DFT results

* gaseous AlBr3(OMe2)⁺, doublet, cation of: tribromo(dimethyl ether)aluminium: ωB97X-D3(BJ) widest Br–Al–O angle 112 °